We ran r2SCAN+rVV10 on rescaled rev-vdW-DF2 geometries on P at a subsurface interstitial site of the Si-terminated C49-TiSi2(021) surface (axes a < c < b, 1.2 P atoms/nm², most stable site 2.37 to 4.73 Å deep) (remark: the same calculation in rev-vdW-DF2 missed its lab check on pure metals; the real surface would probably be partly covered by its own adatoms; metastable, as a structure with a displaced host atom lies over 1 eV lower) and found that its phosphorus absorption energy (gas reference: PH3 minus 3/2 H2, negative for exothermic uptake) is 4.75 eV and its energy relative to adsorbed P is 6.01 eV.

We ran rev-vdW-DF2 on the reaction AlH(CH3)2* → AlH(CH3)* + CH3* on Al-terminated RuAl(100) precovered with 1.9 PF3 per nm² (1.07 nm² cell) (remark: this method puts whole depositions too far uphill; it may split as it lands) and found that its ΔE of reaction with adsorbates at infinite separation is 0.47 eV.

We ran PBEsol ΔSCF on r2SCAN geometries on the Si_Y-V_O associate in cubic Y2O3 [Ia-3] (charge +1, on the Y site with 6 O at 2.25 to 2.33 Å, atom: Y with 5 O at 2.20 to 2.29 Å, 2.4 Å from the defect) (remark: such values missed their lab check, which had only other elements) and found that its yttrium 3d core-electron binding energy minus its value at the same site in the defect-free lattice is 0.34 eV and its Y 3d XPS chemical shift vs. the mean of all yttrium sites in the defect-free crystal is 0.31 eV.

We ran HSE06-D3(BJ)//r2SCAN+rVV10 on the reaction Zr(OCH3)3* + F* → ZrF(OCH3)3(g) at the added Zr atom (originally bonded to 6 F) on β-ZrF4(100) decorated with a single ZrF4 unit (surface unit cell of 1.54 nm²) (remark: not checked against measurements) and found that its energy to desorb the etch product is 2.74 eV.

We ran DD-PBE0 on HSE06 geometries on F on O's site next to Sc on Hf's site in monoclinic HfO2 [P21/c] (charge -1, spin 1/2, on the O site with 3 Hf at a mean 2.08 Å, about C1 symmetry, nucleus: Hf with 7 O at 2.05 to 2.24 Å, 3.39 Å from the atom with the most spin) (remark: hardly checked against measurements for such a metal; the orbital term is left out, and may be large; the isotropic part lacks core polarization) and found that its isotropic component of the ¹⁷⁷Hf hyperfine tensor is 19.7 MHz and its ¹⁷⁷Hf anisotropic hyperfine parameter b (A∥ = a + 2b) is -1.02 MHz.

We ran HISS on interstitial H near the interface of SiO2 on Si(001) (model 2) (1.3 Å into the Si from interface 1, bonded to 2 Si at charge +1, bonded to 1 Si at charge -1, Fermi level at the VBM of Si, against H2 molecules) (remark: one site in one model; not checked against measurements) and found that its E_form(q = +1) is 0.07 eV, its E_form(q = 0) is 0.75 eV and its E_form(q = -1) is 1.98 eV.

When the band of the bend of SiH bonded to Ge and two Si (2 modes per cell) at the reacting site after the step Ge2H6(g) → Ge2H5* + H* (at the two atoms of one dimer (bare Si and bare Ge)) on clean Si(001)-2×1 (2.4 nm² cell) is calculated with r2SCAN+rVV10 (remark: the product may have lower forms), the lowest harmonic frequency in the band is 603 1/cm and the harmonic wave number of the uppermost mode in the band is 625 1/cm.

When one Cl atom captured by the N monovacancy in Ti2N [P42/mnm] (Cl neighboring 6 Ti, incl. N vacancy formation, μ_Cl from HCl with H2 as product, μ_N from pure N) is calculated with RPBE on rescaled r2SCAN geometries (remark: not checked against measurements), the E_sol (no ZPE) is 4.91 eV and the heat of solution with the ZPE correction calculated in r2SCAN is 4.94 eV.